Computed values

DFT-r2SCAN run on TiRePd5Cu [Immm] (remark: doubtful: it includes the strain energy of another functional's geometry) finished: energy of mixing from Ti2Pd5Cu and Re2Pd5Cu in the I4/mmm structure = 16.73 meV/atom